Relaxed structures from a DFT study of the aqueous oxidation of the Si-Si bond of Si(OH)F-Si on an edge of a ten-atom cage cut from silicon and capped with H, as on a (100) face (a cluster model of silicon) by peracetic acid with HF; 3 further explicit waters, its parts already together, multistep oxidation

They can include metastable forms and fragments. Learned potentials proposed many of the starting structures.

The reactants' complex (2 C, 2 F, 26 H, 7 O and 10 Si atoms, singlet), relaxed in B3LYP-D4 in a continuum of water:
47
pbc="F F F"
O -0.028 1.334 1.745
Si 0.129 1.807 0.172
F 0.859 3.277 0.192
Si -2.029 2.05 -0.72
Si -3.01 -0.082 -0.786
Si -1.689 -1.518 -2.092
Si -1.533 -0.633 -4.261
Si -0.506 1.477 -4.193
Si -1.823 2.919 -2.89
Si 1.641 1.281 -3.26
Si 1.503 0.38 -1.096
Si 0.482 -1.729 -1.224
O 1.361 -2.1 3.645
O 1.921 -2.894 2.596
C 2.93 -2.281 1.943
C 3.527 -3.19 0.914
O 3.3 -1.148 2.183
F -2.847 -0.237 4.164
O -0.838 -1.29 2.517
O 2.019 1.027 3.29
O -2.165 1.936 3.334
H 0.794 1.238 2.339
H -2.815 2.966 0.156
H -4.365 0.021 -1.396
H -3.163 -0.61 0.595
H -2.33 -2.865 -2.147
H -0.738 -1.553 -5.121
H -2.893 -0.507 -4.857
H -0.395 2.028 -5.575
H -1.203 4.271 -2.829
H -3.173 3.056 -3.502
H 2.295 2.619 -3.211
H 2.474 0.393 -4.118
H 2.856 0.287 -0.479
H 0.454 -2.375 0.113
H 1.282 -2.593 -2.136
H -0.615 -0.413 2.143
H 4.533 -3.478 1.258
H 2.921 -4.089 0.756
H 3.636 -2.628 -0.025
H -1.385 1.774 2.745
H -1.56 -1.099 3.148
H 0.485 -1.791 3.226
H 2.674 1.732 3.171
H 2.467 0.203 2.986
H -2.842 2.341 2.767
H -2.596 0.686 3.819

The products' complex (2 C, 2 F, 26 H, 7 O and 10 Si atoms, singlet), relaxed in B3LYP-D4 in a continuum of water:
47
pbc="F F F"
O 1.208 1.921 1.891
Si 1.495 1.46 0.36
F 2.985 1.974 -0.047
Si -0.044 2.327 -1.16
Si -1.836 0.836 -1.435
Si -1.262 -1.163 -2.532
Si -0.148 -0.644 -4.535
Si 1.799 0.583 -4.064
Si 1.128 2.646 -3.167
Si 3.2 -0.641 -2.626
Si 2.084 -1.438 -0.712
Si 0.151 -2.608 -1.336
O 1.585 -0.175 0.28
O -2.893 0.101 2.63
C -3.076 -0.973 2.049
C -4.415 -1.378 1.51
O -2.127 -1.849 1.828
F 0.5 -0.063 4.83
O 0.31 -1.5 2.567
O 2.684 1.049 3.838
O -0.853 1.409 3.55
H 1.844 1.639 2.634
H -0.538 3.628 -0.63
H -2.851 1.521 -2.284
H -2.457 0.568 -0.115
H -2.534 -1.877 -2.845
H 0.199 -1.904 -5.249
H -1.03 0.164 -5.422
H 2.547 0.839 -5.33
H 2.3 3.528 -2.92
H 0.237 3.318 -4.153
H 4.395 0.162 -2.249
H 3.664 -1.853 -3.358
H 3.005 -2.275 0.1
H -0.526 -3.193 -0.15
H 0.548 -3.717 -2.248
H -1.196 -1.588 2.166
H -4.646 -2.413 1.802
H -5.197 -0.694 1.859
H -4.366 -1.348 0.408
H -0.232 1.67 2.818
H 0.437 -1.039 3.43
H 0.783 -0.959 1.907
H 3.043 1.735 4.423
H 1.953 0.616 4.347
H -1.597 0.856 3.144
H -0.257 0.74 4.194

The products' complex (2 C, 2 F, 26 H, 7 O and 10 Si atoms, singlet), relaxed in B3LYP-D4 in a continuum of water:
47
pbc="F F F"
O 0.588 2.4 1.839
Si 1.48 2.282 0.482
F 2.649 3.403 0.627
Si 0.327 2.643 -1.514
Si -1.42 1.095 -1.758
Si -0.644 -1.101 -2.033
Si 0.653 -1.128 -3.991
Si 2.522 0.27 -3.726
Si 1.831 2.477 -3.311
Si 3.851 -0.587 -1.991
Si 2.634 -0.684 0.016
Si 0.645 -1.908 -0.244
O 2.269 0.867 0.482
O -2.702 -2.333 2.046
C -2.904 -1.054 1.829
C -4.053 -0.762 0.914
O -2.194 -0.173 2.324
F 1.555 -1.721 3.608
O -0.766 -3.182 3.56
O -2.017 2.542 1.928
O 0.209 0.242 3.518
H -0.415 2.528 1.812
H -0.239 4.021 -1.464
H -2.172 1.462 -2.992
H -2.351 1.205 -0.608
H -1.831 -1.989 -2.209
H 1.113 -2.514 -4.286
H -0.169 -0.661 -5.142
H 3.319 0.275 -4.987
H 3.015 3.342 -3.052
H 1.149 2.991 -4.531
H 5.07 0.25 -1.807
H 4.282 -1.966 -2.354
H 3.467 -1.278 1.094
H -0.137 -1.88 1.014
H 1.011 -3.321 -0.543
H -1.909 -2.534 2.649
H -4.291 0.308 0.92
H -3.766 -1.065 -0.107
H -4.929 -1.359 1.203
H 0.515 0.99 2.953
H 0.099 -2.717 3.57
H -1.036 -3.239 4.49
H -2.227 1.581 1.994
H -2.437 2.84 1.107
H 1.014 -0.831 3.54
H -0.659 -0.026 3.129

An intermediate (2 C, 2 F, 26 H, 7 O and 10 Si atoms, singlet), relaxed in B3LYP-D4 in a continuum of water:
47
pbc="F F F"
O 1.212 1.351 2.039
Si 1.088 0.827 0.415
F 2.442 1.853 0.013
Si -0.356 1.93 -1.084
Si -1.882 0.43 -2.043
Si -0.745 -1.402 -2.979
Si 0.616 -0.563 -4.701
Si 2.172 0.952 -3.807
Si 0.984 2.733 -2.836
Si 3.508 -0.227 -2.274
Si 2.181 -1.057 -0.525
Si 0.654 -2.554 -1.48
O -0.181 -0.421 0.967
O -1.321 0.255 1.587
C -2.409 -0.506 1.766
C -2.394 -1.937 1.35
O -3.359 0.061 2.295
F -0.288 -0.992 4.918
O 0.764 -1.924 3.001
O -2.568 2.3 3.7
O -0.205 1.483 4.152
H 1.896 2.029 2.155
H -1.096 3.069 -0.461
H -2.629 1.097 -3.149
H -2.897 -0.032 -1.058
H -1.738 -2.353 -3.562
H 1.328 -1.684 -5.379
H -0.228 0.116 -5.726
H 3.032 1.471 -4.913
H 1.929 3.781 -2.361
H 0.15 3.351 -3.908
H 4.604 0.64 -1.76
H 4.153 -1.351 -3.016
H 3.043 -1.769 0.465
H -0.142 -3.27 -0.449
H 1.376 -3.594 -2.271
H 0.504 -2.847 2.846
H -2.068 -2.037 0.308
H -1.673 -2.488 1.97
H -3.398 -2.356 1.483
H 0.317 1.416 3.267
H 0.165 -1.445 4.077
H 0.429 -1.408 2.218
H -2.952 1.585 3.137
H -2.573 3.097 3.146
H -1.162 1.835 3.956
H -0.283 0.552 4.511

An intermediate (2 C, 2 F, 26 H, 7 O and 10 Si atoms, singlet), relaxed in B3LYP-D4 in a continuum of water:
47
pbc="F F F"
O 1.76 1.145 0.755
Si 0.007 0.265 0.717
F -0.066 0.639 2.328
Si -0.862 1.864 -0.77
Si -2.471 0.791 -2.101
Si -1.519 -1.063 -3.184
Si 0.211 -0.284 -4.567
Si 1.854 0.774 -3.263
Si 0.858 2.607 -2.184
Si 2.719 -0.821 -1.771
Si 1.013 -1.593 -0.355
Si -0.602 -2.636 -1.698
O -1.444 -0.785 0.855
O -2.582 -0.06 1.396
C -2.949 -0.473 2.615
C -4.115 0.323 3.12
O -2.4 -1.371 3.228
F 1.83 -1.749 3.856
O -0.163 -2.873 3.095
O 1.598 3.643 1.572
O 3.414 -0.254 2.214
H 1.749 2.091 1.094
H -1.471 3.023 -0.056
H -2.959 1.729 -3.153
H -3.651 0.376 -1.297
H -2.557 -1.726 -4.029
H 0.816 -1.422 -5.316
H -0.335 0.676 -5.568
H 2.949 1.259 -4.155
H 1.876 3.388 -1.429
H 0.299 3.506 -3.234
H 3.859 -0.262 -0.996
H 3.244 -1.96 -2.578
H 1.567 -2.569 0.627
H -1.664 -3.281 -0.88
H 0.038 -3.705 -2.518
H -0.951 -2.28 3
H -4.881 -0.373 3.491
H -3.764 0.931 3.969
H -4.533 0.978 2.347
H 2.442 0.643 1.307
H 0.98 -2.204 3.508
H -0.025 -3.283 2.227
H 2.059 3.83 2.405
H 2.004 4.238 0.921
H 2.87 -0.839 2.787
H 3.949 -0.854 1.67
